First-principles data

scalar-relativistic ωB97M-V gives the Na–Se pair (neutral atoms, isolated) (lowest-energy state found, classical scattering from the repulsive branch, as a function of c.m. collision energy) (remark: not checked against measurements) a transport cross section at 100 eV of 2.97 Å², a transport cross section at 300 eV of 1.75 Å², a transport cross section at 1000 eV of 0.859 Å² and a transport cross section at 3000 eV of 0.390 Å².

HSE06+D3(BJ) predicts that a stack of amorphous SiO2 on monolayer MoS2 (interface no. 1) (remark: one small model of the interface; this method missed its lab check) has a valence band offset (VBM of monolayer MoS2 less that of amorphous SiO2) of 2.70 eV and a conduction band offset (CBM of amorphous SiO2 less that of monolayer MoS2) of 2.65 eV.

r²SCAN predicts that an O atom (bonded to 1 Ga and 2 Zn; 3.34 Å from the defect) at an O vacancy holding two H (charge +2; as one H on metal and a hydroxyl; the missing O was bonded to 2 Ga and 2 Zn; nearest metals Ga at 1.8 Å, Ga at 1.9 Å, Zn at 2.6 Å, Zn at 3.4 Å and Zn at 3.6 Å) in InGaZnO4 in a low-density amorphous state at 5.24 g/cm³ (remark: not checked against measurements; a learned potential made the glass; includes a lasting rearrangement of the glass; without the cell's charged background, about 0.2 eV higher per unit of positive charge; with the core hole its sign may differ) has an initial-state O 1s core-level shift (CLS) from the mean O binding energy in the defect-free film of -0.47 eV and a defect-induced initial-state shift in the O 1s binding energy of the same atom of 0.04 eV.

ωB97M-V/C-PCM//B3LYP-D4 gives the aqueous cleavage of the Si-Sn bond of SiH3-SnH3 (a cluster model of SiGeSn) by HF (3 further explicit waters, etchant at 1 mol/L, associative path) (remark: this method missed its lab check; rough, as its top isn't a saddle) a maximum Gibbs energy rise from the reactants or any minimum to a later transition state at 25 °C of 89.5 kJ/mol and a decadic logarithm of the Eyring–Polanyi rate per bond in s⁻¹ at 25 °C with etchant at 1 mol dm⁻³ of -2.9.

CCSD(T)//ωB97X-D3(BJ) predicts that the gas-phase ligand-exchange reaction ScCl3 + SiH2Cl2 → ScHCl2 + SiHCl3 (remark: not checked against measurements) has a H(products) − H(reactants) at 298 K of 132.1 kJ/mol.

r²SCAN predicts that an O vacancy near the interface between monoclinic HfO2(001) and amorphous SiO2, HfO2 on top (6.0 Å into the amorphous SiO2 from interface 1, total charge +1, reaction: Si-H-Si → Si-Si + H on a nearby anion) (remark: one path at one site in one model; only H's modes are counted; not checked against measurements) has a ZPE correction to Ea,fwd with ordinary hydrogen (protium) of -0.087 eV, a ZPE(TS) − ZPE(initial state), D isotope of -0.062 eV, a zero-point contribution to the barrier of the back reaction with hydrogen of -0.149 eV, a ZPVE correction to the reverse reaction barrier with D of -0.106 eV, a ΔZPE of reaction for H of 0.062 eV and a ΔZPE of reaction for D of 0.044 eV.

PBE0-D3(BJ)//ωB97X-D3(BJ) gives the gas-phase dissociative electron attachment e⁻ + Rh(acac)(C2H4) → Rh(C2H4) + acac⁻ (acac: acetylacetonato) (remark: not checked against measurements) a thermochemical onset at 0 K of 0.68 eV.

r2SCAN+rVV10 gives a free-standing (101) slab of tetragonal (P42/nmc) HfO2 with 10 cation layers (bare slab, Miller indices for a 3.6 × 3.6 × 5.2 Å cell) (remark: this method missed its lab check) a deviation of the cation interplanar spacing d_1,2 from its bulk value (planes indexed from the surface, averaged over the two film surfaces) of -1.9 %, a deviation of the cation interplanar spacing d_2,3 from its bulk value (planes indexed from the surface, averaged over the two film surfaces) of -0.2 %, a deviation of the cation interplanar spacing d_3,4 from its bulk value (planes indexed from the surface, averaged over the two film surfaces) of 0.0 %, a deviation of the cation interplanar spacing d_4,5 from its bulk value (planes indexed from the surface, averaged over the two film surfaces) of 0.0 % and a deviation of the cation interplanar spacing d_5,6 from its bulk value (planes indexed from the surface, averaged over the two film surfaces) of 0.1 %.

HSE06 gives Ir3La2Ge5 (space group Ibam, #72) (at the r2SCAN equilibrium geometry, lattice constants ordered c < a < b) a mean Fermi velocity vF of 4.77 ×10⁵ m/s.

r2SCAN+rVV10 predicts that one HF molecule on free-standing graphene with a divacancy whose 4 rim atoms are replaced by O (remark: r2SCAN+rVV10 missed its lab check on the few such cases measured) has a permeation TS energy (gas-phase reference) of 3.04 eV, a physisorption energy (negative if bound) of -0.360 eV and a translocation barrier measured from the physisorption minimum of 3.40 eV.

PBE0-D3(BJ)//ωB97X-D3(BJ) gives the gas-phase dissociative ionization e⁻ + MoCl4Br → MoCl4 + Br⁺ + 2 e⁻ (remark: not checked against measurements) a thermochemical onset at 0 K of 13.04 eV.

transition-state theory on rev-vdW-DF2//r2SCAN+rVV10 gives the reaction C4H7O* + H2 → butanal + H* at a full inhibitor layer of butanal (bound by butanal → C4H7O* + ½ H2; 4.0 per nm²) on clean (110) facet of W (lateral cell area 1.48 nm², under 10 Pa of gas) (remark: r2SCAN+rVV10 missed its lab check on layers' densities and losses; a lower path may exist; the saddle may be that of another motion) an Arrhenius activation energy Ea with the adsorbed state as initial state, T = 250 °C of 1.17 eV, a base-10 logarithm of the unimolecular rate constant from the adsorbed state in s⁻¹ at 250 °C of -0.1, a base-10 logarithm of the reverse rate coefficient in s⁻¹ at 250 °C of -4.4 and a log10 of the probability of reaction per gas-surface collision at 250 °C of -13.6.

RPBE//r2SCAN+rVV10 predicts that the reaction phenol → OPh* + H* (by O-H scission, with the H going to the surface's N) on clean TiN (100) facet (surface cell area 1.16 nm²) (remark: not checked against measurements) has a reaction energy with the products still adsorbed, referenced to the separated reactants of 0.31 eV.

transition-state theory on rev-vdW-DF2//r2SCAN+rVV10 gives the reaction Ru(tmm)(CO)3 → Ru(tmm)(CO)2* + CO* (Ru(tmm)(CO)3 = tricarbonyl(trimethylenemethane)ruthenium) at a full inhibitor layer of 1,3-dimethylimidazol-2-ylidene (bound by IMe → C5H7N2* + ½ H2; 3.8 per nm²) on clean (0001) facet of Ru (lateral cell area 1.57 nm², under 10 Pa of gas) (remark: not checked against measurements; from a constrained structure, not a true saddle; the final products' energy is unknown; with estimated vibrations) a lg(r_net / s⁻¹) per site, competing pathways excluded, T = 150 °C of -47.0, a lg(r_net / s⁻¹) per site, competing pathways excluded, T = 250 °C of -38.3 and a lg(r_net / s⁻¹) per site, competing pathways excluded, T = 350 °C of -32.3.

DD-PBE0 on r2SCAN+rVV10 geometries predicts that oxygen-deficient Sc-doped rutile TiO2 (2 Ti-site Sc and 1 O vacancy in 16 f.u.) (space group P1, fully optimized lattice, most stable atomic arrangement found) (remark: not checked against measurements; the rutile cell can't hold a distortion that may lower it) has a computed band gap of 3.42 eV.

PBE0-D3(BJ) gives gaseous MoCl4(NMe2) a distance from the central Mo to the ligand Cl atom of 2.306 Å, a distance from the central Mo to the ligand N atom of 1.850 Å, a partial charge on the central Mo from IAO population analysis of 1.27 e and a Bader charge of the central Mo atom of 2.13 e.

PBE0-D3(BJ) on r2SCAN+rVV10 geometries predicts that the reaction Al-O + H2O → Al-OH + H-O of one molecule with one Al-O bond in amorphous phase of Al2O3 (single reaction site picked for a low TS: breaking bond 1.72 Å, first shell of attacked Al 4 O, first shell of leaving O 3 Al, angles to the bond at leaving atom 127° and 148°) (remark: barely checked against measurements; a learned potential made the glass; other bonds change too; probably about 0.2 eV too low, to judge by coupled cluster on molecules; the search is unsure in glasses with a metal; includes the molecule's move from another atom, where it may react more easily; the attacked bond doesn't fully break; a higher saddle may lie on the way) has an energy barrier relative to the most stable pre-reaction complex at the bond of 0.47 eV.

r2SCAN+rVV10//rev-vdW-DF2 gives CH2C(CH2)OH adsorbed on the Ni (111) facet (remark: the same calculation in rev-vdW-DF2 missed its lab check) a formation energy w.r.t. CH4(g) + H2O(g) + H2(g) of 2.75 eV.

r2SCAN-D4//ωB97X-D3(BJ) predicts that gaseous GeHBr3 (name: tribromogermane) (remark: this method's mean absolute error is over its lab check's limit) has a vertical ionization energy of 10.13 eV.

binary-encounter-Bethe (BEB) theory on Hartree-Fock orbitals with an ωB97M-V threshold gives gaseous Zn(EtCp) (name: (ethylcyclopentadienyl)zinc) (remark: not checked against measurements) a Maxwellian electron-impact ionization rate coefficient at Te = 2 eV of 1.1e-15 m³/s, a Maxwellian electron-impact ionization rate coefficient at Te = 3 eV of 6.4e-15 m³/s, a Maxwellian electron-impact ionization rate coefficient at Te = 5 eV of 3.2e-14 m³/s and a Maxwellian electron-impact ionization rate coefficient at Te = 10 eV of 1.4e-13 m³/s.

RPBE//rev-vdW-DF2 predicts that the MoO2(CH3)I* fragmentation step giving MoO2I* + CH3* on an Mo(110) slab (remark: the barrier may be too low, as DFT didn't follow the whole path) has a forward activation barrier from the adsorbed reactant of 0.32 eV.

PBEsol gives a Fe atom occupying a Si lattice site in zincblende SiC (charge state -1, 5 unpaired electrons) (remark: its small supercell probably lowers the symmetry) a Fe-C bond length (4 nearest C atoms) of 1.98 Å and a spring constant along the Fe–C axis for each of the 4 nearest C atoms of 8.4 eV/Å².

HSE06 (partly with r2SCAN force constants) + T-matrix and Boltzmann transport predicts that a Be atom occupying a Ga lattice site in zincblende GaAs ([defect] = 1×10²⁰ cm⁻³, q = -1, ignoring scattering from mobile carriers) (remark: the same calculation in r2SCAN missed its lab check on dopants that give free carriers; the defect's scattering is probably a little low) has a relative reduction in κph (300 K) of 23 % and an additional thermal resistivity at 300 K of 6.4 m K/kW.

HISS gives an O-vacancy defect with NH added, near the a-Al2O3/a-In3GaZn2O8 heterointerface (0.4 Å into the a-In3GaZn2O8 from interface 1) (remark: one site in one model; a lower structure may be missing; not checked against measurements) an E_bind (>0 = bound) relative to free NH•, charge +2 before and after of 1.47 eV and a NH binding energy Eb (vs. free radical, EF at the a-In3GaZn2O8 CBM, positive = bound) of 3.99 eV.

r²SCAN predicts that fluorite CoSi2 Σ11 (113)[1-10] STGB containing Al substituted for Co (with 1.07 solute atoms per square nanometre) (remark: not checked against measurements) has an energy of segregation from the same kind of site in bulk CoSi2 to the most stable site (negative if bound) of -0.89 eV.

LAK on r2SCAN geometries gives an In atom (bonded to 5 O; 2.75 Å from the defect) at interstitial H (charge -1; as a hydroxyl; nearest metals Ga at 2.4 Å, In at 2.7 Å, In at 2.7 Å, In at 2.8 Å and In at 2.8 Å) in a-In–Ga–Zn–O with cation ratio In:Ga:Zn = 2:1:1 (remark: such values missed their lab check, which had only other elements; a learned potential made the glass; metals trap two of the electrons, and in HSE06 such forms are almost never as stable as charge +1; the sign means little, as η is near 1) an indium-115 quadrupolar coupling C_Q of 250 MHz.

a collision-limit estimate on PBE0-D3(BJ) gives the gas-phase reaction [In(NEtMe)]2 → 2 In(NEtMe) (remark: not checked against measurements) an upper bound on log10(k∞/s⁻¹) at 200 °C of 7.4, an upper bound on log10(k∞/s⁻¹) at 300 °C of 9.5 and an upper bound on log10(k∞/s⁻¹) at 400 °C of 11.0.

r2SCAN+rVV10 predicts that isolated Rh atom on defective free-standing ML InSe (one V_Se, upper face) (transition state for permeation through the layer) has a z coordinate relative to the sheet's mid-plane of -3.25 Å, an atoms-in-molecules (AIM) charge on Rh of -0.01 e, a Hirshfeld magnetic moment of Rh of 0.85 μB, a M_tot of 1 μB, a shortest rhodium–selenium distance of 2.40 Å and a shortest rhodium–indium distance of 2.47 Å.

HSE06+rVV10 on r2SCAN+rVV10 geometries predicts that single Zr atom on S-deficient freestanding monolayer 1H-MoS2, one S atom removed from the top surface (remark: the same calculation in r2SCAN+rVV10 missed its lab check) has an E_bind at the most favourable binding site, free-atom reference, positive when bound of 7.24 eV, a penetration transition-state energy vs. free atom of -1.70 eV, a most favorable site energy, adatom on the perfect sheet as reference of -4.11 eV and an energy at the top of the pass-through path measured from the adatom state on the pristine monolayer of 1.43 eV.

r2SCAN+rVV10 predicts that Zr(NEtMe)4 adsorbed on bare Cu(111) (undissociated, 0.67 molecules/nm²) has a net atoms-in-molecules (Bader) charge on the adsorbate of 0.11 e and an adsorption-induced work function change of -1.35 eV.

LAK on r2SCAN geometries gives a Zn atom (with a share of the trapped electrons; neighbours O at 2.00, 2.03 and 2.24 Å; nearest metal Zn at 2.64 Å; 1.71 Å from the defect) at an O vacancy (charge 0; the missing O was bonded to 1 In and 3 Zn; nearest metals Zn at 1.5 Å, Zn at 1.7 Å, Zn at 1.7 Å, Zn at 2.7 Å and In at 3.0 Å) in amorphous In-Zn oxide (In:Zn = 1:1) (remark: such values missed their lab check; a learned potential made the glass; it may ionize in a larger cell; includes a lasting rearrangement of the glass) an electric quadrupole interaction constant C_Q(⁶⁷Zn) of 24.0 MHz and an EFG asymmetry parameter η of 0.63.

optB86b-vdW on r2SCAN geometries gives dissolved Ru in WC (space group P-6m2, #187) (rich limits from the elemental reference phases or the onset of spontaneous vacancy formation, neglecting secondary compound phases) (remark: not checked against measurements) an equilibrium activation energy for diffusion by the interstitial mechanism, relative to its most stable site (W-rich limit) of 10.33 eV and an equilibrium activation energy for diffusion by the interstitial mechanism, relative to its most stable site (C-rich limit) of 10.82 eV.